| Crystal | Symmetry | System | Method | Remark | Result |
|---|---|---|---|---|---|
| c-Si | - | substitutional Se impurity neighboring a substitutional Au impurity, charge state 0, total spin 1/2, point group approx. Cs | PBEsol on HSE06 geometries | not a gapped ground state in this method; sensitive to the k-mesh | N↑ − N↓ summed over all Au atoms 0.15 electrons; N↑ − N↓ summed over all Se atoms 0.01 electrons; N↑ − N↓ summed over all Si atoms 0.84 electrons |
| Ge-I | - | substitutional Co impurity, at the measured lattice, charge 0, spin 1/2, about C3v symmetry, nucleus: Ge with 1 Co at 2.35 Å and 3 Ge at 2.45 Å, 2.35 Å from the atom with the most spin | DD-PBE0 on HSE06 geometries | may be spin-contaminated; the isotropic part lacks core polarization | isotropic ⁷³Ge hyperfine constant -46.7 MHz; b(⁷³Ge) (hyperfine tensor with A∥ = a + 2b) -1.09 MHz |
| hexagonal GaN | - | In-on-Ga substitution neighboring a Fe-on-Ga substitution, charge 0, spin 5/2, about Cs symmetry, nucleus: In with 4 N at 2.10 to 2.11 Å, part of the defect, 3.21 Å from the atom with the most spin | DD-PBE0 on HSE06 geometries | the isotropic part lacks core polarization | A<sub>iso</sub>(¹¹⁵In) 7.81 MHz; anisotropic ¹¹⁵In hyperfine interaction constant b (A∥ = a + 2b) 1.66 MHz |
| bare α-quartz SiO2(0001), closed by siloxane bridges | - | etch step (*O)3SiF + HCl(g) → (*O)2SiClF + *OH (HCl breaking the Si-O back bond; once the site has reacted with 1 HF), 1.44 nm² cell | HSE06-D3(BJ)//r2SCAN+rVV10 with a ωB97M-V cluster correction | not checked against measurements | ΔE<sub>ads</sub> prior to reaction (< 0 when bound) -0.23 eV; product energy relative to the separated reactants 0.82 eV |
| excess fluorine atom in a-W<sub>4</sub>N | - | mean of the supercells, without zero-point correction | r²SCAN | not checked against measurements; a most stable site has a host atom moved to another place, and a lower one may have been missed; an unconverged hop may be higher; the glass itself settled at a site, which makes this unsure; a cell of the glass isn't fully settled; the settled glass's own saddles weren't calculated, which makes the barrier unsure; for H in metallic glasses such barriers are mostly above the measured ones; a learned potential made the glass | diffusivity activation energy (E<sub>a</sub>) 2.49 eV |
| reaction [Co(C<sub>2</sub>H<sub>4</sub>NO<sub>2</sub>)(H<sub>2</sub>O)<sub>4</sub>]²⁺ + C<sub>2</sub>H<sub>4</sub>NO<sub>2</sub>⁻ ⇌ [Co(C<sub>2</sub>H<sub>4</sub>NO<sub>2</sub>)<sub>2</sub>(H<sub>2</sub>O)<sub>2</sub>]⁺ + 2 H<sub>2</sub>O in aqueous solution | - | ligand, in any protonation state: glycinate | r2SCAN-D4/SMD//B3LYP-D4 with 12 explicit outer waters | the same calculation in ωB97M-V/SMD missed its lab check; the method's mean absolute error on like measurements is 2.9 log units | log10 of the complex formation constant at 25 °C 11.8 |
| Al<sub>7</sub>BN<sub>8</sub> | #8 | Co-on-B substitution, ordered alloy | DD-RSH-CAM | less sure for a partly filled d or f shell; a charge may not be stable; this method missed its lab check | transition level ε(2+/+) measured from the VBM 0.23 eV; transition level ε(2+/+) measured down from the CBM 5.67 eV; transition level ε(+/0) measured from the VBM 0.31 eV; transition level ε(+/0) measured down from the CBM 5.59 eV |
| HfZrO4 | Pc | N on O's site next to Si on Hf's site, polar orthorhombic phase, Hf and Zr in alternate (001) planes, charge +2, at a 4-fold site of O, C1 symmetry, local vibrational mode: the 3rd highest of 4, mainly a stretch of O-Si | r²SCAN | its lab check passed, but had no case like this | harmonic vibrational wavenumber 853 cm^-1; harmonic vibrational frequency with silicon-30 substituted for the defect's silicon-28 atom 844 cm^-1; ¹⁸O-labelled mode wavenumber in the harmonic approximation (label replacing one ¹⁶O at 1.65 Å from the Si of the defect) 841 cm^-1 |
| conversion of adsorbed Hf(NH)Br to adsorbed Hf(HBr)N on the Hf/N-terminated HfN(100) surface | - | - | harmonic transition-state theory on RPBE//rev-vdW-DF2 | the path's real top is probably higher; only an estimate, as no saddle converged | log10(k<sub>f</sub>/s⁻¹) at 200 °C -18.9; log10(k<sub>f</sub>/s⁻¹) at 300 °C -13.2; log10(k<sub>f</sub>/s⁻¹) at 400 °C -9.2; decadic logarithm of the backward rate coefficient in s⁻¹ at 300 °C 12.8 |
| CH<sub>3</sub>CH<sub>2</sub>I* → CH<sub>2</sub>CH<sub>2</sub>I* + H* on Cp-precovered Rh(111) (1.9 Cp/nm²) | - | cell cross-section 1.57 nm^2 | harmonic transition-state theory on RPBE//rev-vdW-DF2 | only an estimate, as no saddle converged; further bonds break past the saddle; the reactant is unbound in this method, so this means little | log10(k<sub>f</sub>/s⁻¹) at 200 °C 2.3; log10(k<sub>f</sub>/s⁻¹) at 300 °C 4.1; log10(k<sub>f</sub>/s⁻¹) at 400 °C 5.3 |
| a free-standing (-111) film of 6 cation layers cut from monoclinic (P21/c) Hf0.5Zr0.5O2 | - | Hf and Zr in alternate planes, with 2 H2O taken up on each face, doped with 2 Gd for Hf and 1 O vacancy per 44 Å² cell, dopants in the middle layers | LDA on r2SCAN+rVV10 geometries | not checked against measurements; sensitive to the arrangement of H; its sign can depend on which middle layer the dopants took | change in vacuum level difference upon doping (initially higher-E<sub>vac</sub> face minus initially lower-E<sub>vac</sub> face) 0.42 eV |
| hydroxylated hexagonal La2O3(0001), with 10.0 OH per nm² | - | band of the O-H stretch of hydrogen-bonded OH bonded to Hf and two La (one mode per cell) at the reacting site after the step O-HfCl3* + H2O → O-HfCl2(OH)* + HCl (earlier: HfCl4 binds at O-H and loses Cl as HCl), 1.2 nm² cell | rev-vdW-DF2 | one of several forms of this termination; the product may have lower forms | bond length averaged over the stretching bonds 0.988 Å |
| dissociation of adsorbed H<sub>2</sub>O into adsorbed OH and H on (CH<sub>3</sub>)<sub>3</sub>CN-precovered Mo(321) (3.0 (CH<sub>3</sub>)<sub>3</sub>CN per nm²) | - | cell cross-section 1.67 nm^2 | harmonic transition-state theory on optB88-vdW//rev-vdW-DF2 | the same calculation in rev-vdW-DF2 missed its lab check on clean surfaces' barriers; the layer has a lower arrangement that the search missed; counts from the reactant's rearranged layer; the top may be too high, as its layer is in a higher form than the reactant's; the search may have missed a lower arrangement of the layer; any barrier to entering the layer is left out | log₁₀ of the reaction probability per gas-surface collision at 300 °C, without blocking by the layer 0.0 |
| bixbyite In<sub>2</sub>O<sub>3</sub> | - | In-site vacancy neighboring a N-on-O substitution, charge 0, spin 1, on the In site with 6 O at a mean 2.19 Å, about C1 symmetry, nucleus: O with 4 In at 2.17 to 2.22 Å, 2.91 Å from the atom with the most spin | r2SCAN on HSE06 geometries | - | atomic spin population (Voronoi partitioning) 0.031 electrons |
| HfS<sub>2</sub>:N (space group P-3m1) with N substituting 5.56% of S, [N_S] = 1.7×10²¹ cm⁻³ | - | layered bulk, neutral dopants in a periodic supercell, undoped r2SCAN+rVV10 lattice parameters, without SOC | TASK on r2SCAN+rVV10 geometries | not checked against measurements | relative band velocity at E<sub>F</sub> (doped/undoped, with the dopant-array band-folding correction) 0.86; spectral weight of the unfolded band at the Fermi surface 91 %; N-projected weight of the band at E<sub>F</sub> 2.1 %; projection of the pristine host band onto the atom the dopant replaces, at the Fermi surface 5.1 % |
| CTi | #225 | He at an interstitial site, alternative low-energy site, He kicks out a host C atom and occupies its site, coordinated by 6 Ti and 4 C, 0.43 Å from the nearest ideal C position, with host C displaced off-lattice | PBEsol on rescaled r2SCAN geometries | not checked against measurements | energy relative to the most stable r2SCAN site (He with 6 Ti and 4 C neighbors, host C displaced off the lattice sites) excluding zero-point energy -0.05 eV |
| added Hf atom in a-Ti<sub>35</sub>Al<sub>15</sub>N<sub>50</sub> | - | starting positions at the largest voids, after relaxation, mean over sites | r²SCAN | a learned potential made the glass | QTAIM charge of Hf at the saddle point of the hop with the smallest migration barrier 2.06 e; atoms-in-molecules (AIM) volume of Hf at the saddle of the easiest diffusion jump 13.0 Å³; local magnetic moment of Hf at the transition state of the lowest-barrier jump 0.1 μ_B; distance between Hf and the closest neighboring atom at the saddle point of the lowest-barrier jump 2.08 Å |
| near-interface V_Ga at Al<sub>2</sub>SiO<sub>5</sub>/GaN(0001) | - | 0.8 Å inside GaN from its Ga-polar (0001) interface with Al<sub>2</sub>SiO<sub>5</sub> (interface 1), bonded to 3 N and 1 O | HSE | one site in one model; a metastable level; a broken-symmetry spin state; this method missed its lab check | ε(+1/0) − E<sub>VBM</sub>, GaN 1.41 eV; (+1/0) charge transition level below the CBM of GaN 1.80 eV; thermodynamic transition level ε(+1/0) relative to the valence band maximum of amorphous Al<sub>2</sub>SiO<sub>5</sub> 2.19 eV; (+1/0) charge transition level below the CBM of amorphous Al<sub>2</sub>SiO<sub>5</sub> 3.52 eV; ε(0/-1) − E<sub>VBM</sub>, GaN 1.31 eV; (0/-1) charge transition level below the CBM of GaN 1.90 eV |
| the reaction Ti(N(CH3)2)2Cl2* → Ti(N(CH3)2)2Cl* + Cl* on Si-terminated C54-TiSi2(111) precovered with 5.1 I per nm² | - | 1.36 nm² cell | harmonic transition-state theory on r2SCAN+rVV10//rev-vdW-DF2 | the same calculation in rev-vdW-DF2 missed its lab check on clean surfaces' barriers; the barrier may be too high, as the path starts above the reactants' lowest state; the layer rearranges into a higher form than its reference, and a lower one may exist; any barrier to entering the layer is left out; may be too fast, as any rise to the separated fragments isn't counted | log₁₀ of the reaction probability per gas-surface collision at 300 °C, without blocking by the layer -3.8 |
| tetragonal SrTiO3 | I4/mcm | Au on Ti's site, charge 0, spin 1/2, about C1 symmetry, nucleus: O with 1 Ti at 1.95 Å, 1 Au at 1.99 Å and 3 Sr at 2.63 to 2.81 Å, 1.99 Å from the atom with the most spin | HSE | this charge is never the stable one; some of the distortion may be the host's own | site-projected net spin of p character (PAW sphere) 0.021 electrons |
| HfO<sub>2</sub> in the monoclinic P21/c phase, anion-doped with S on 1.56% of anion sites | - | supercell of Hf<sub>32</sub>O<sub>63</sub>S, σ<sub>ij</sub> = 0 for all components | r²SCAN | not checked against measurements | one third of the trace of the optical dielectric tensor 4.66 |
| surface reaction WOF<sub>4</sub>_ad → WF<sub>4</sub>_ad + O_ad on Si-terminated WSi<sub>2</sub>(112) (tetragonal phase) in the presence of 18.5 coadsorbed W per nm² | - | cell cross-section 1.24 nm^2 | optB88-vdW//rev-vdW-DF2 | the same calculation in rev-vdW-DF2 missed its lab check on clean surfaces' barriers; an adsorbed state may be short-lived; it may split as it lands; the barrier may be too high, as the path starts above the reactants' lowest state; the surface itself rearranges; the layer is metastable; further bonds break past the saddle | E<sub>a</sub> from the adsorbed reactant 0.87 eV |
| AlN(0001), with NH2 on three in four of the top Al atoms and NH3 on the rest | - | recoil ejection of Al(NH2) from the surface, kick along the outward normal to the group Al(NH2) as a whole, which has 3 Al-N bonds to the surface and whose Al lies 2.42 Å below the highest atom, 1.00 nm² cell at 0 K, one trajectory after a recoil of 13.92 eV, the departing fragment being the kicked atoms with any ligands that hung on them, less any that have broken away | r2SCAN molecular dynamics | may be off, as the trajectory didn't conserve energy well | total on-site magnetic moment of the departing fragment's atoms at 372.81 fs 0.27 μ_B; total on-site magnetic moment of the departing fragment's atoms at 416.59 fs 0.25 μ_B |
| decomposition of SiH<sub>2</sub>I<sub>2</sub>* to SiH<sub>2</sub>I* + I* over silicon-terminated Mo<sub>3</sub>Si(110) with preadsorbed chlorine (8.9 atoms/nm²) | - | cell cross-section 1.35 nm^2 | r2SCAN+rVV10//rev-vdW-DF2 | the same calculation in rev-vdW-DF2 missed its lab check on clean surfaces' barriers; the layer rearranges into a higher form than its reference, and a lower one may exist | reverse barrier referenced to the products adsorbed separately 1.68 eV; apparent activation energy relative to the gas-phase reactant 2.77 eV |